Computed values

Formula & Symmetry & Theory & Least direct gap by G0W0 from HSE06 [eV] & Excess of the least direct gap over the band gap by G0W0 from HSE06 [eV] \\
\hline
K$_2$VAsO$_5$ & Pma2, no. 28 & G0W0 from HSE06 & 3.49 & 0.00 \\